Simulation summary

[hybrid DFT (HSE06)] Zn3Cd2S2Te3 in Cm: calculated density = 5.269 g cm⁻³, nearest-neighbor distance averaged over all atoms = 2.521 Å, a = 22.16 Å, b = 4.250 Å, c-axis length = 6.030 Å, angle β between the conventional lattice vectors a and c = 105.6 °
[DFT (PBEsol)] BaLa₃Zn₂ in P4mm: calculated density = 6.139 g cm⁻³, nearest-neighbor distance averaged over all atoms = 3.185 Å, a = 3.832 Å, c-axis length = 12.61 Å, average distance from the La site to its first coordination shell = 3.436 Å
[DFT (r2SCAN)] fcc Ir, -0.8% uniaxial strain along [110]: calculated density = 22.57 g cm⁻³, nearest-neighbor distance averaged over all atoms = 2.696 Å, minimum first-shell distance around Ir = 2.696 Å, longest center-to-vertex distance in the Ir coordination polyhedron = 2.720 Å, average lateral strain = 0.184 %; vs observed: unstrained Ir (fcc, Fm-3m): density 22.42 g/cm³ (293 K)
[DFT (r2SCAN)] CuAgHgSiTe4 in I-4: calculated density = 6.362 g cm⁻³, nearest-neighbor distance averaged over all atoms = 2.621 Å, a = 6.277 Å, c-axis length = 12.06 Å, average distance between Cu and its 4 nearest neighbours = 2.565 Å, average distance between Ag and its 4 nearest neighbours = 2.761 Å